Calculated properties

At the r2SCAN level, SrAuGa2Al (Imm2) shows an interband part of Im ε(ω) at a photon energy of 0.5 eV of 34, an interband part of Im ε(ω) at a photon energy of 0.75 eV of 21, an interband part of Im ε(ω) at a photon energy of 1 eV of 19, an interband part of Im ε(ω) at a photon energy of 1.25 eV of 19, an interband part of Im ε(ω) at a photon energy of 1.5 eV of 22 and an interband part of Im ε(ω) at a photon energy of 2 eV of 22.
According to r2SCAN, Mg7Al3 (C2/m) has an interband part of Im ε(ω) at a photon energy of 3 eV of 4.9 and an interband part of Im ε(ω) at a photon energy of 5 eV of 0.90.
According to r2SCAN, Mg6PdPt5 (Cmmm, No. 65) has an interband part of Im ε(ω) at a photon energy of 0.5 eV of 20, an interband part of Im ε(ω) at a photon energy of 0.75 eV of 21, an interband part of Im ε(ω) at a photon energy of 1 eV of 24, an interband part of Im ε(ω) at a photon energy of 1.25 eV of 23, an interband part of Im ε(ω) at a photon energy of 1.5 eV of 21 and an interband part of Im ε(ω) at a photon energy of 2 eV of 15.
At the r2SCAN level, TbZn3 (Pnma, No. 62) shows an interband part of Im ε(ω) at a photon energy of 0.5 eV of 59, an interband part of Im ε(ω) at a photon energy of 0.75 eV of 44, an interband part of Im ε(ω) at a photon energy of 1 eV of 40, an interband part of Im ε(ω) at a photon energy of 1.25 eV of 35, an interband part of Im ε(ω) at a photon energy of 1.5 eV of 27 and an interband part of Im ε(ω) at a photon energy of 2 eV of 20.
At the r2SCAN level, Ag3Cu2La2 (C2/m, No. 12) shows an interband part of Im ε(ω) at a photon energy of 3 eV of 8.9 and an interband part of Im ε(ω) at a photon energy of 5 eV of 5.4.
At the r2SCAN level, Ga3Zn3Zr2 (Pmmm, No. 47) shows an interband part of Im ε(ω) at a photon energy of 3 eV of 22 and an interband part of Im ε(ω) at a photon energy of 5 eV of 12.
At the r2SCAN level, Ca3PtSi3 (C2/m, No. 12) shows an interband part of Im ε(ω) at a photon energy of 0.5 eV of 26, an interband part of Im ε(ω) at a photon energy of 0.75 eV of 18, an interband part of Im ε(ω) at a photon energy of 1 eV of 14, an interband part of Im ε(ω) at a photon energy of 1.25 eV of 11, an interband part of Im ε(ω) at a photon energy of 1.5 eV of 12 and an interband part of Im ε(ω) at a photon energy of 2 eV of 12.
According to r2SCAN, W4Cr3 (P6/mmm) has an interband part of Im ε(ω) at a photon energy of 0.5 eV of 90, an interband part of Im ε(ω) at a photon energy of 0.75 eV of 60, an interband part of Im ε(ω) at a photon energy of 1 eV of 54, an interband part of Im ε(ω) at a photon energy of 1.25 eV of 48, an interband part of Im ε(ω) at a photon energy of 1.5 eV of 34 and an interband part of Im ε(ω) at a photon energy of 2 eV of 29.
At the r2SCAN level, Ag6YZr (Pmm2, No. 25) shows an interband part of Im ε(ω) at a photon energy of 0.5 eV of 81, an interband part of Im ε(ω) at a photon energy of 0.75 eV of 48, an interband part of Im ε(ω) at a photon energy of 1 eV of 30, an interband part of Im ε(ω) at a photon energy of 1.25 eV of 19, an interband part of Im ε(ω) at a photon energy of 1.5 eV of 17 and an interband part of Im ε(ω) at a photon energy of 2 eV of 16.
According to r2SCAN, Ag3Mg4Zn2 (C2/m, No. 12) has an interband part of Im ε(ω) at a photon energy of 3 eV of 5.9 and an interband part of Im ε(ω) at a photon energy of 5 eV of 2.0.
At the r2SCAN level, CaNi4Si2 (P42/mnm, No. 136) shows an interband part of Im ε(ω) at a photon energy of 0.5 eV of 72, an interband part of Im ε(ω) at a photon energy of 0.75 eV of 37, an interband part of Im ε(ω) at a photon energy of 1 eV of 28, an interband part of Im ε(ω) at a photon energy of 1.25 eV of 33, an interband part of Im ε(ω) at a photon energy of 1.5 eV of 31 and an interband part of Im ε(ω) at a photon energy of 2 eV of 18.
According to r2SCAN, RhTiZn6 (P-6m2, No. 187) has an interband part of Im ε(ω) at a photon energy of 0.5 eV of 37, an interband part of Im ε(ω) at a photon energy of 0.75 eV of 43, an interband part of Im ε(ω) at a photon energy of 1 eV of 35, an interband part of Im ε(ω) at a photon energy of 1.25 eV of 28, an interband part of Im ε(ω) at a photon energy of 1.5 eV of 19 and an interband part of Im ε(ω) at a photon energy of 2 eV of 21.
According to r2SCAN, Ba2In6PtRh (Immm, No. 71) has an interband part of Im ε(ω) at a photon energy of 3 eV of 11 and an interband part of Im ε(ω) at a photon energy of 5 eV of 4.3.
According to r2SCAN, AsIrLa (P63/mmc, No. 194) has an interband part of Im ε(ω) at a photon energy of 0.5 eV of 37, an interband part of Im ε(ω) at a photon energy of 0.75 eV of 38, an interband part of Im ε(ω) at a photon energy of 1 eV of 28, an interband part of Im ε(ω) at a photon energy of 1.25 eV of 13, an interband part of Im ε(ω) at a photon energy of 1.5 eV of 11 and an interband part of Im ε(ω) at a photon energy of 2 eV of 10.
At the r2SCAN level, CuRh3Zn4 (I4/mmm, No. 139) shows an interband part of Im ε(ω) at a photon energy of 0.5 eV of 27, an interband part of Im ε(ω) at a photon energy of 0.75 eV of 24, an interband part of Im ε(ω) at a photon energy of 1 eV of 29, an interband part of Im ε(ω) at a photon energy of 1.25 eV of 28, an interband part of Im ε(ω) at a photon energy of 1.5 eV of 26 and an interband part of Im ε(ω) at a photon energy of 2 eV of 18.
At the r2SCAN level, CaScZn4 (F-43m, No. 216) shows an interband part of Im ε(ω) at a photon energy of 0.5 eV of 65, an interband part of Im ε(ω) at a photon energy of 0.75 eV of 44, an interband part of Im ε(ω) at a photon energy of 1 eV of 46, an interband part of Im ε(ω) at a photon energy of 1.25 eV of 44, an interband part of Im ε(ω) at a photon energy of 1.5 eV of 22 and an interband part of Im ε(ω) at a photon energy of 2 eV of 9.1.